Calculated properties

| formula | symmetry | system | theory | remark | result |
|---|---|---|---|---|---|
| pristine (0001) facet of β-phase Si3N4 | - | C atom (bonded to 3 H and C; one of 9 alike) of intact adsorbed Ta(NtBu)(NEt2)3, adsorbate coverage of 0.67 per nm² | HSE06 ΔSCF on r2SCAN+rVV10 geometries | not checked against measurements; the surface is metastable, as it has a lower form | core-level C 1s binding-energy shift (relative to C bonded to 3 H and C in gaseous Ta(NtBu)(NEt2)3, a mean over 9 such atoms) 0.75 eV |
| fluorinated rutile SnO2(110), with 9.3 F per nm² | - | reaction Sn* + TMEDA(g) → Sn(TMEDA)* (TMEDA = tetramethylethylenediamine) at a top Sn atom (originally bonded to 5 O and 1 F), 1.29 nm² cell | RPBE//r2SCAN+rVV10 | not checked against measurements; a state may be metastable; its electronic state is in doubt; sensitive to the slab's thickness | reaction energy of ligand uptake 1.60 eV |
| a single Sn adatom on bare TiC(100) | - | - | r2SCAN+rVV10 | this method missed its lab check on metal adatoms | adatom adsorption energy E_ads (gas-phase atom as zero, negative if bound) -2.876 eV |
| interface-adjacent H interstitial at the coherent Al0.5Ga0.5N/GaN(0001) heterointerface | - | depth 6.3 Å in Al0.5Ga0.5N from interface 1, GaN Ga-face (0001) contacting Al0.5Ga0.5N, coordination 1 Ga + 1 N (q = +1) and 2 Al + 1 Ga (q = -1) | HSE06 | one site in one model; the H stays a proton, with its electrons on the stack's own atoms; its depth differs with its charge; this method missed its lab check | U_eff (q = 0) -1.76 eV |
| hydroxylated bixbyite Y2O3(111) substrate with 3.1 × 10¹⁴ bridging OH groups/cm² | - | Ti atom (in C6H18N3Ti; bonded to 3 N, and to O of the surface) of the adsorbed product of the step O-H* + Ti(NMe2)4 → O-Ti(NMe2)3* + HNMe2, adsorbate coverage of 0.52 per nm² | PBEsol ΔSCF on r2SCAN+rVV10 geometries | its lab check passed, but had no case like this; its calibration, in a metal, may not carry over; the product may have lower forms; less sure, as electrons probably drifted into a level that the hole pulls down; less sure for a transition metal in a compound | Ti 2p3/2 BE (vs. E_vac of the adsorbate-free surface, one-point calibration to experiment) 459.97 eV |
| gas-phase dissociation Fe(dmbd)(CO)3 → Fe(dmbd)(CO)2 + CO | - | dmbd: 2,3-dimethylbutadiene | ωB97M-V//ωB97X-D3(BJ) | not checked against measurements; the double hybrid and the other functionals disagree; a ground state's spin is unsure | bond dissociation energy at 0 K 1.60 eV |
| hydrogenated amorphous silicon carbonitride (SiCN:H) with 21% H (modelled as Si46N32C26H28) | - | one Kr atom, at one cell's bottleneck, in a ring of 10 Si, 7 C and 3 N atoms, centred 1.73 Å from the nearest atom of the undisturbed glass, closest contact Kr to H 2.34 Å | r2SCAN on r2SCAN+rVV10 geometries | not checked against measurements; the glass is a bond-switching model | percolation barrier for permeation through the glass, measured from the free gas 1.44 eV |
| wurtzite GaN | P63mc | Ca on Ga's site next to P on N's site, net spin 0 μB at charge +3 and 1 μB at charge +2, in a metastable form at charge +3 | r2SCAN | it has rearranged away from the named sites; one charge is never the lowest (negative U); the same atoms are lower as another defect; one charge would lose its carrier to a band | ΔQ (+3/+2) 1.93 amu^½ Å; largest shift in atomic position between the relaxed +3 and +2 charge states 0.12 Å |
| clean AlN(10-10) | - | etch step CCl4(g) → CCl3 (on 2 Al) + Cl (on 1 Al), where the CCl3 is held only through its Cl, with no bond from its C to the surface (CCl4 breaking its C-Cl bond), 0.93 nm² surface cell | transition-state theory on HSE06-D3(BJ)//r2SCAN+rVV10 | not checked against measurements | log10(k/s⁻¹) for barrier crossing from the adsorbed state at 25 °C 4.1; log10(k/s⁻¹) for barrier crossing from the adsorbed state at 250 °C 7.9; log10(k/s⁻¹) for barrier crossing from the adsorbed state at 600 °C 10.0 |
| amorphous SiO2 with 4.1×10¹⁴ F atoms/cm² | - | etch step (*O)3SiF + Cl(g) → (*O)2SiClF + *O• (Cl• breaking the Si-O back bond, from the Si side), bonded neighbors of one Si in the initial state: F (1.56 Å), O (1.61 Å), O (1.62 Å), O (1.63 Å), lateral cell area 1.45 nm² | HSE06-D3(BJ)//r2SCAN+rVV10 | this method missed its lab check on barriers; one patch of a glass that a learned potential made; one site of one small amorphous model; semilocal DFT tends to lower or remove radicals' barriers; the surface is metastable, as it has a lower form; without the halogen atom's spin-orbit coupling | energy of the TS referenced to the separated reactants 0.97 eV |
| an O vacancy near the interface of orthorhombic HfO2(100) on amorphous SiO2 | - | 3.0 Å into the orthorhombic HfO2 from interface 1, total charge +1, reaction: H in the O vacancy → the vacancy + H on a nearby anion | HSE06 | one path at one site in one model; not checked against measurements | forward energy barrier 2.93 eV; activation energy of the reverse reaction 1.15 eV; reaction energy (negative = exothermic) 1.78 eV |
| NH-terminated TiN(111), with NH occupying all the next-layer N sites | - | band of the Mo-Cl stretch of Cl bonded to Mo (mixed with the antisymmetric Ti-N stretch of N bonded to Mo and three Ti; one mode per cell) at the reacting site after the step N-H* + MoO2Cl2 → N-MoO2Cl* + HCl, cell area 0.9 nm² | PBEsol | not checked against measurements; an idealized termination; the product may have lower forms | per-cell infrared absorption intensity for light polarized normal to the surface 5.5 km/mol |
| amorphous Ga-Zn oxide (Ga:Zn = 1:2) | - | O atom (bonded to 1 Ga and 3 Zn at 1.88 to 2.04 Å), defect-free, quenched sample 4 | r2SCAN with semicore states | such values missed their lab check; a learned potential made the glass | ¹⁷O quadrupole coupling C_Q (eQV_zz/h) -3.45 MHz |
| Al(CH3CH(CH2)CH3)(iPr-amd) adsorbed on Al-terminated Ni2Al3(10-11) | - | iPr-amd: N,N'-diisopropylacetamidinate | optB88-vdW//rev-vdW-DF2 | the same calculation in rev-vdW-DF2 missed its lab check | ΔEf [Al(s), CH4(g), NH3(g), H2(g) reference] 5.59 eV |
| Hf0.5Zr0.5O2 in the polar orthorhombic (Pca2₁) phase with anion-site C (1.56%) and compensating vacancies on 1.56% of the O sites | - | unstressed, disorder represented by a single Hf16Zr16CO62 quasirandom cell | PBEsol | not checked against measurements | Hill average of the bulk modulus, KH 217 GPa; G_VRH 101 GPa |
| 3C-SiC (F-43m) with Zn on 3.12% of the C sites (1.5×10²¹ cm⁻³) | - | periodic array of neutral dopants, at the undoped r2SCAN lattice, no spin-orbit coupling | TASK on r2SCAN geometries | not checked against measurements | total moment μ_tot per dopant 2 μB; magnetisation projected onto the Zn atom 0.41 μB; magnetic moment on the atoms neighboring Zn 0.43 μB |
| intergranular diffusion of C along the Σ9 (114)[1-10] symmetric tilt boundary in fcc Cu | - | - | r2SCAN | this method missed its lab check | energy of the segregated solute minus that at its most stable site in bulk Cu -0.54 eV |
| gaseous Ti(CF3)Cl3 | - | name: trichloro(trifluoromethyl)titanium | binary-encounter-Bethe (BEB) theory on Hartree-Fock orbitals with an ωB97M-V threshold | not checked against measurements | total cross section for ionization by electron impact at 12 eV 0.0388 Å²; total cross section for ionization by electron impact at 15 eV 0.667 Å² |
| surface reaction CH3OH* → CH3O* + H* on the (111) face of rhodium at an initial methylcyclopentadienyl (MeCp) coverage of 1.9 nm⁻² | - | surface cell area 1.57 nm² | RPBE//rev-vdW-DF2 | not checked against measurements | ΔE_rxn (species adsorbed separately) 0.21 eV |
| amorphous form of Ga2O3 | - | Ga atom (bonded to 4 O; 3.17 Å from the defect) at an O vacancy (charge 0; the missing O was bonded to 3 Ga; nearest metals Ga at 1.5 Å, Ga at 1.6 Å, Ga at 2.1 Å, Ga at 3.2 Å and Ga at 3.4 Å) | r2SCAN | such values missed their lab check; a learned potential made the glass | NQCC C_Q for Ga-71 26.5 MHz; EFG tensor asymmetry 0.15 |
| H3O⁺-mediated Si–O bond hydrolysis in SiF3–OSiH3 (SiO2 cluster model) in aqueous solution | - | 1 M etchant, no further explicit water, associative path | ωB97M-V/SMD//B3LYP-D4 | this method missed its lab check; a structure keeps a stray imaginary mode; with so few waters the separated reactants lie too high, so the etchant seems too reactive | G_rel of the reactant complex (RC) at 25 °C, with the infinitely separated reactants set to zero 30.2 kJ mol⁻¹ |
| Ta–O bond cleavage in TaO(OH)2-OTaO(OH)2 (a cluster model of Ta2O5) by HF in aqueous solution | - | 1 explicit waters added, 1 mol/L etchant, incoming group attaches to the metal first | r2SCAN-D4/SMD//B3LYP-D4 | this method missed its lab check; the change with temperature is unreliable; the metal has fewer neighbors than in many solids, so may react far more easily than its film; the metal may hold too few waters; ωB97M-V's barriers on metals are below measured ones; forms with a further bridge, which can be much lower, were left out | log10 of the per-bond transition state theory rate in s⁻¹ at 80 °C in 1 M etchant 4.8 |
| Aurivillius-phase strontium bismuth tantalate | Cmc21, No. 36 | bismuth-site zinc (Zn_Bi) | r2SCAN with HSE06 band edges | a further charge may be stable; this method missed its lab check | minimum stable charge q_min -1 e |
| Cl-doped CdTe (F-43m, 9.0×10²⁰ cm⁻³, 6.25% of Te sites substituted) | - | non-SOC calculation, ordered array of charge-neutral dopants, undoped r2SCAN+rVV10 cell parameters | LAK on r2SCAN geometries | the same calculation in HSE06 missed its lab check | computed doped-minus-undoped band gap difference using the host-like band edges -0.165 eV |
| TiO2 (anatase) with mixed substitutional and interstitial B doping (3 in place of Ti and 1 interstitial per 16 f.u.) | - | most stable of the configurations tested, unstressed, P1 space group | PBEsol | not checked against measurements | lowest zone-center optical phonon frequency of the 49-atom cell without LO-TO splitting 87 cm⁻¹; frequency of the hardest optical Γ mode in the 49-atom cell with no LO-TO correction 1388 cm⁻¹ |
| Ge(110):F (1 F per top Ge) | - | etch step (*Ge)GeF3 + *Ge-F → *Ge + *Ge + GeF4(g) (GeF4 leaving, with a neighbour's F; once the site has reacted with 2 F2), 1.36 nm² surface cell | HSE06-D3(BJ)//r2SCAN+rVV10 with a ωB97M-V cluster correction | r2SCAN+rVV10 missed its lab check on desorption; a better way to the gas may need less; may include the relief of strain in an etched pit; other bonds change too | desorption energy of the gas-phase product -0.18 eV |
| non-crystalline In-Zn oxide of metal composition In:Zn = 1:2 | - | O atom (bonded to 1 In and 2 Zn; to 1 In and 3 Zn without the defect; 2.81 Å from the defect) at an O vacancy holding one H (charge +1; as H on metal; the missing O was bonded to 1 In and 3 Zn; nearest metals Zn at 1.9 Å, Zn at 2.0 Å, In at 2.3 Å, Zn at 2.6 Å and Zn at 3.4 Å) | HSE06 on r2SCAN geometries | such values missed their lab check; a learned potential made the glass | ¹⁷O quadrupole coupling C_Q (eQV_zz/h) -1.80 MHz |
| MgO | Fm-3m | B on Mg's site next to Ti on Mg's site, charge +1, spin 1, about C1 symmetry, nucleus: Ti with 6 O at 2.08 to 2.25 Å, part of the defect and with the most spin | DD-PBE0 on HSE06 geometries | transition-metal guests' couplings missed their lab check; much of the isotropic part may be the PAW potential's error; the orbital term is left out, and may be large | ⁴⁷Ti Fermi contact term a_iso 39.7 MHz |
| melt-quenched amorphous InGaZnO4 (quench rate 3 K/ps) | - | In atom (bonded to 6 O; to 5 O without the defect; 2.65 Å from the defect) at interstitial H (charge +1; as a hydroxyl; nearest metals Ga at 2.5 Å, In at 2.7 Å, Ga at 2.9 Å, In at 3.1 Å and Zn at 3.1 Å) | r2SCAN | such values missed their lab check, which had only other elements; a learned potential made the glass | C_Q(¹¹⁵In) -352 MHz; EFG tensor asymmetry 0.49 |
| Si28B6P4O75 model of BPSG with three B and two P for every 14 Si | - | reaction B-O + CH3OH → B-OCH3 + H-O of one molecule with one B-O bond, lowest-lying among such bonds considered | rev-vdW-DF2 on r2SCAN+rVV10 geometries | barely checked against measurements; the glass is a bond-switching model; probably about 0.2 eV too low, to judge by coupled cluster on molecules | TS energy (relative to the isolated molecule and bare glass) 0.31 eV |
| an extra Rh atom in amorphous Zn2SiO4 | - | charge -1, mean over cells' lowest sites | r2SCAN | a learned potential made the glass | Bader charge on the Rh atom -0.09 e; total spin moment of the cell 0.0 μB |
| a-InGaZnO (In:Ga:Zn = 3:1:1) | - | O atom (bonded to 1 In, 1 Ga and 2 Zn; 2.49 Å from the defect) at an O vacancy holding one H (charge +1; as H on metal; the missing O was bonded to 3 In; nearest metals In at 2.0 Å, In at 2.1 Å, In at 2.3 Å, Zn at 2.8 Å and Ga at 3.3 Å) | HSE06 on r2SCAN geometries | such values missed their lab check; a learned potential made the glass; includes a lasting rearrangement of the glass | ¹⁷O quadrupole coupling C_Q (eQV_zz/h) 2.61 MHz |